* In₄P₃As in Cm, No. 8, +1% biaxial strain in the (010) plane: HSE06@PBE computed minimum direct band gap 0.860 eV